the gas-phase silylation Co(tmeda)Cl2 + SiH2Cl2 → Co(SiHCl2)(tmeda)Cl + HCl, tmeda: tetramethylethylenediamine by PW6B95-D3(BJ)//ωB97X-D3(BJ) (remark: not checked against measurements) → reaction enthalpy at 298 K 111.4 kJ/mol
reaction HCl* → Cl* + H* on Al-terminated Al₃Ti(110) precovered with 11.4 Cl per nm², 1.4 nm² cell by RPBE//rev-vdW-DF2 (remark: the surface itself rearranges; the layer rearranges into a lower form than its reference; an adsorbed state may be short-lived; the layer has a lower arrangement that the search missed; counts from the reactant's rearranged layer; the top may be too high, as its layer is in a higher form than the reactant's; may include a further rebuilding of the surface) → activation barrier from the adsorbed reactant 1.03 eV, reverse activation barrier from the separately adsorbed products 1.21 eV
α-cristobalite SiO2(101) with 4.9 single silanols per nm², reaction O-H* + V(NEtMe)4 → O-V(NEtMe)3* + HNEtMe (first ligand exchange), 1.63 nm² cell by HSE06-D3(BJ)//r2SCAN+rVV10 (remark: not checked against measurements; other bonds change too) → reaction energy (from the separated reactants to the separated products) -1.35 eV, reaction energy (from the separated reactants to the adsorbed products, before desorption) -1.86 eV, desorption energy of the gaseous product 0.50 eV
amorphous In-Zn-O with In:Zn = 1:2, Zn atom (neighbours O at 1.89, 1.96 and 2.02 Å; H at 1.68 Å; nearest metal Zn at 2.73 Å; 1.68 Å from the defect) at an O vacancy holding one H (charge +1; as H on metal; the missing O was bonded to 1 In and 3 Zn; nearest metals Zn at 1.7 Å, In at 1.9 Å, Zn at 2.2 Å, Zn at 2.7 Å and In at 3.3 Å) by LAK on r2SCAN geometries (remark: such values missed their lab check; a learned potential made the glass) → quadrupole coupling C_Q of ⁶⁷Zn -22.6 MHz, field-gradient asymmetry η 0.46
Hf(CH3)2Cp adsorbed on Hf/N-terminated HfN(100) by optB88-vdW//rev-vdW-DF2 (remark: the same calculation in rev-vdW-DF2 missed its lab check) → formation energy (against Hf(s), CH4(g) and H2(g)) 3.88 eV
otherwise unpassivated InN(10-10) surface, reaction In(CH3)3(g) + NH2* → NH(In(CH3)2)* + CH4(g) (exchange with a surface group; the two bonds swap partners) at a surface In atom, a neighbouring N bears H, 1.61 nm² cell by r2SCAN+rVV10 (remark: other bonds change too; the surface rearranged as it relaxed) → zero-point correction to the activation barrier (from the start of the path) -0.16 eV, zero-point correction to the transition-state energy (relative to the separated reactants) -0.11 eV, zero-point correction to the reaction energy (from the separated reactants to the separated products) -0.02 eV
C [Fd-3m], W on C's site, charge 0, spin 1, about Td symmetry, nucleus: C with 4 C at 1.54 to 1.56 Å, 2.96 Å from the atom with the most spin, mean of 12 alike by DFT-HSE06 → principal ¹³C hyperfine value (smallest in size) -0.38 MHz, principal ¹³C hyperfine value (middle in size) -0.46 MHz, principal ¹³C hyperfine value (largest in size) 1.55 MHz, core-polarization part of the isotropic ¹³C hyperfine coupling 0.17 MHz
wurtzite AlN [P63mc], Ca on Al's site next to a vacancy of Al, net spin 2 μB at charge +2 and 1 μB at charge +1 by DFT-r2SCAN (remark: the same atoms are lower as another defect) → mass-weighted displacement ΔQ between the charge states (+2/+1) 1.22 amu^½ Å, largest displacement of an atom between the charge states (+2/+1) 0.13 Å
wurtzite AlN doped with Hf (6.25% of cation sites), charge-compensated by cation vacancies (2.08% of cation sites), (0001) film at -1% biaxial strain, one quasi-random Al44Hf3N48 cell, uniform polarization reversal through the layered hexagonal structure by DFT-r2SCAN (remark: the same calculation in r2SCAN+rVV10 missed its lab check; real films switch at far lower fields) → intrinsic coercive field from the path's steepest slope (forward) 34.6 MV/cm, intrinsic coercive field from the path's steepest slope (backward) 34.5 MV/cm
decomposition of surface-bound CH₃CH₂OH to surface-bound CH₃CHOH and H on Ru(0001) with 2.0 coadsorbed CH₂CHCHCH₂ per nm², 1.02 nm² cell by RPBE//rev-vdW-DF2 (remark: not checked against measurements) → reaction energy (each species adsorbed separately) 0.19 eV
slab model of the monoclinic ZrO₂ (-111) surface (P21/c, free-standing, 6 cation layers), bare, doped with 1 Nb for Zr and 1 N for O per 44 Å² cell, dopants in the outermost cation layer by r2SCAN+rVV10 (remark: not checked against measurements; the k-mesh can miss a band edge) → ionisation energy (face near the dopants) 6.70 eV, ionisation energy (far face) 6.84 eV, electron affinity (face near the dopants) 3.12 eV, electron affinity (far face) 3.27 eV, theoretical band gap (counting any surface states) 3.57 eV
wurtzite zinc(II) oxide, Cu_Zn–Ga_Zn pair, charge +1, spin 1/2, about C1 symmetry, nucleus: Ga with 4 O at 1.84 to 1.87 Å, part of the defect, 3.37 Å from the atom with the most spin by DFT-HSE06 (remark: rough, as it's sensitive to the k-mesh; the isotropic part lacks core polarization) → isotropic ⁶⁹Ga hyperfine coupling a -0.91 MHz, axial ⁶⁹Ga hyperfine coupling b (A∥ = a + 2b) 0.44 MHz
pristine GaAs(001) c(4×4)β, reaction NH3(g) → NH2* + H* (dissociative adsorption) at the two atoms of one dimer (bare As and bare As), the dimer is the middle one of its block, 1.28 nm² cell by HSE06-D3(BJ)//r2SCAN+rVV10 (remark: not checked against measurements; other bonds change too) → reaction energy (from the separated reactants to the product) 1.58 eV
a shorted capacitor of polar (Pca21) Hf0.5Zr0.5O2 (001) between Mo(110) electrodes, 8 cation planes thick, ordered alloy, bcc Mo strained to fit the film, abrupt single-domain model, polarization counted from cubic fluorite, with Hf in place of all the outermost cations at its top interface, polarized away from the top interface by LDA on r2SCAN+rVV10 geometries (remark: not checked against measurements) → out-of-plane electric field in the film (negative if it opposes the polarization) 0.5 MV/cm
gas-phase reaction Al(CH₃)₃ + CH₃CH₂OH → Al(CH₃CH₂O)(CH₃)₂ + CH₄ by transition-state theory with Eckart tunneling on PBE0-D3(BJ)//ωB97X-D3(BJ) (remark: the same calculation in ωB97M-V missed its lab check on rates; overstated, as the saddle lies below the reactants) → log10 of the rate constant in cm³ molecule⁻¹ s⁻¹ (100 °C, high-pressure limit) -11.0, log10 of the rate constant in cm³ molecule⁻¹ s⁻¹ (200 °C, high-pressure limit) -11.8, log10 of the rate constant in cm³ molecule⁻¹ s⁻¹ (300 °C, high-pressure limit) -12.2, log10 of the rate constant in cm³ molecule⁻¹ s⁻¹ (400 °C, high-pressure limit) -12.5
amorphous In-Ga oxide (In:Ga = 1:5), O atom (neighbours Ga at 1.87 Å (which has 4 O), Ga at 1.93 Å (4 O), Ga at 1.95 Å (5 O); 2.26 Å from the defect) at an O vacancy (charge 0; the missing O was bonded to 1 In and 2 Ga; nearest metals Ga at 1.6 Å, Ga at 2.1 Å, In at 2.2 Å, Ga at 3.0 Å and Ga at 3.3 Å) by LAK on r2SCAN geometries (remark: such values missed their lab check; a learned potential made the glass) → quadrupole coupling C_Q of ¹⁷O 5.36 MHz, field-gradient asymmetry η 0.53
an N dangling bond (backed by two Ga and one Al) with added H near the interface of Si3N4 on the polar faces of Al0.25Ga0.75N, 1.1 Å into the Al0.25Ga0.75N from interface 2, the N face, (000-1), of Al0.25Ga0.75N against Si3N4 by HISS (remark: one site in one model; a lower structure may be missing; not checked against measurements) → passivation reaction energy (negative if exothermic) exchanging atoms with H2 molecules (Fermi level at mid-gap of Al0.25Ga0.75N) -2.38 eV
rock salt AlN with P on 8.33% of the anion sites, stress-free, Al48P4N44 cell by DFT (LDA) (remark: not checked against measurements) → lattice constant a 4.121 Å
Fe atom inserted into amorphous HfO₂, charge +2, mean over cells by PBEsol on r2SCAN geometries (remark: not checked against measurements; a learned potential made the glass; a lower path may be missing) → barrier to migrate 10 Å from its lowest site 2.36 eV
Co/Si-terminated CoSi₂(110) with adsorbed CHN(CH)CHCHN by rev-vdW-DF2 → shortest bond from adsorbate C to surface Si 1.85 Å, shortest bond from adsorbate C to surface Co 2.17 Å, shortest bond from adsorbate N to surface Si 1.77 Å, longest C-N bond length within the adsorbate 1.44 Å, C-C bond length within the adsorbate 1.34 Å
β-Si3N4(0001) with 6.0 OH and 6.0 NH per nm², C atom (in C12H33N4Zr; bonded to 2 H, N and C; C-N 1.49 Å, C-C 1.51 Å) of reacted Zr(NEtMe)4 (turned into C12H33N4Zr (with H from the slab, on O)), coverage 0.67 per nm² by r2SCAN ΔSCF on r2SCAN+rVV10 geometries (remark: its lab check passed, but had no case like this; the surface is metastable, as it has a lower form; other products may be lower) → core-level C 1s binding energy (from the vacuum level of the adsorbate-free surface, calibrated to one measured line) 291.51 eV
O2 adsorbed on fluorinated bixbyite Y2O3(111), with 9.3 F per nm², coverage 0.52 per nm², intact by RPBE-D3//r2SCAN+rVV10 (remark: not checked against measurements; one of several forms of this termination) → adsorption energy (negative if bound) -0.05 eV
amorphous multicomponent oxide with In, Ga and Zn cations in a mole ratio of 1:3:6, Zn atom (bonded to 4 O at 1.92 to 2.02 Å), defect-free, quenched sample 7 by HSE06 on r2SCAN geometries (remark: such values missed their lab check; a learned potential made the glass) → quadrupole coupling C_Q of ⁶⁷Zn 9.6 MHz
cubic gallium antimonide (GaSb) [F-43m], in uniaxial strain normal to (100), lateral lattice held by DFT-r2SCAN → true tensile stress (at 18% tensile strain) 11.2 GPa, true tensile stress (at 21% tensile strain) 12.2 GPa, true tensile stress (at 24% tensile strain) 12.9 GPa, true tensile stress (at 27% tensile strain) 13.4 GPa, true tensile stress (at 30% tensile strain) 13.7 GPa, true tensile stress (at 33% tensile strain) 13.8 GPa
amorphous-phase SrTiO₃, reaction Ti-O + H2 → Ti-H + H-O of one molecule with one Ti-O bond, at one 1.99 Å bond picked as typical, with the attacked Ti bonded to 5 O, and the leaving O to 2 Ti and 2 Sr at angles of 86°, 97° and 101° to the bond by PBE0-D3(BJ) on r2SCAN+rVV10 geometries (remark: barely checked against measurements; a learned potential made the glass; other bonds change too; probably about 0.2 eV too low, to judge by coupled cluster on molecules; the search is unsure in glasses with a metal; reducing the cations instead may be far more favourable) → transition-state energy (relative to the free gas and the empty glass) 1.71 eV
the gas-phase dissociative ionization e⁻ + CoCp(CO)(SMe2) → CoCp(SMe2) + CO⁺ + 2 e⁻ by r2SCAN-D4//ωB97X-D3(BJ) (remark: not checked against measurements; a ground state's spin is unsure) → thermochemical threshold energy at 0 K 15.84 eV
the reaction RuH(PF3)4* → Ru(PF3)4* + H* on Al/Ru-terminated RuAl(110) by harmonic transition-state theory on r2SCAN+rVV10//rev-vdW-DF2 (remark: the same calculation in rev-vdW-DF2 missed its lab check on barriers; the barrier may be too low, as DFT didn't follow the whole path; the slab's lower magnetic state isn't used) → log10 of the forward rate constant in s⁻¹ (200 °C) 10.5, log10 of the forward rate constant in s⁻¹ (300 °C) 10.9, log10 of the forward rate constant in s⁻¹ (400 °C) 11.3, log10 of the backward rate constant in s⁻¹ (300 °C, per site at unit coverages) 6.8
cyclo[CH(SiI₂)CHCHCHCH] on the Si/Ti-terminated C54 TiSi₂(131) surface (a < b < c setting) by r2SCAN+rVV10//rev-vdW-DF2 (remark: the same calculation in rev-vdW-DF2 missed its lab check; some starts fell apart, so it may be short-lived) → formation energy (against HI(g), SiH4(g), CH4(g) and H2(g)) 2.04 eV
ordered Hf₀.₅Zr₀.₅O₂ [Pc], N_O–Ta_Hf pair, polar orthorhombic phase, Hf and Zr in alternate (001) planes, charge -1, spin 1/2, on the O site with 2 Hf and 2 Zr at a mean 2.19 Å, about C1 symmetry, nucleus: Zr with 6 O at 2.07 to 2.28 Å and 1 N at 2.09 Å, 3.42 Å from the atom with the most spin by DFT-HSE06 (remark: hardly checked against measurements for such a metal; the isotropic part is numerically unsure by about 3 MHz; the isotropic part lacks core polarization) → isotropic ⁹¹Zr hyperfine coupling a -7.88 MHz
aqueous-phase acid hydrolysis by H₃O⁺ of the Si–O linkage in tin silicate modeled as the cluster SiF₃-OSn(OH)₃, 3 further explicit waters, etchant at 1 mol/L, associative path by ωB97M-V/SMD//B3LYP-D4 (remark: this method missed its lab check; includes the metal's uptake of water; the metal may hold too few waters; forms with a further bridge, which can be much lower, were left out) → Gibbs energy of the reactant complex relative to the separated reactants (25 °C) -35.4 kJ/mol, Gibbs energy of the first transition state relative to the separated reactants (Si-O forms and H transfer, 25 °C) -7.1 kJ/mol, Gibbs energy of the first intermediate relative to the separated reactants (adduct, 25 °C) -22.6 kJ/mol, Gibbs energy of the second intermediate relative to the separated reactants (adduct, 25 °C) -21.7 kJ/mol, Gibbs energy of the third transition state relative to the separated reactants (Si-O breaks, 25 °C) -6.6 kJ/mol, Gibbs energy of the product complex relative to the separated reactants (25 °C) -18.3 kJ/mol
O interstitial in amorphous In₂O₃, at a site where it rests at charge 0 as a peroxide ion, with O bonded to In at 2.15 Å, In at 2.40 Å, and O bonded to In at 2.20 Å, In at 2.23 Å, In at 2.26 Å, Fermi level at the conduction band minimum, against ½O2 by HSE06 (relaxed in HSE06) (remark: a learned potential made the glass; not checked against measurements, and a related check on crystals missed; one site in one model; a lower form of another sort isn't counted) → formation energy (charge -1) 1.08 eV
amorphous Ga-Zn oxide (Ga:Zn = 1:1), O atom (bonded to 1 Ga and 2 Zn; 2.84 Å from the defect) at interstitial H (charge +1; as a hydroxyl; nearest metals Zn at 2.3 Å, Ga at 2.3 Å, Zn at 2.4 Å, Ga at 2.6 Å and Ga at 2.6 Å) by HSE06 on r2SCAN geometries (remark: such values missed their lab check; a learned potential made the glass) → quadrupole coupling C_Q of ¹⁷O 4.53 MHz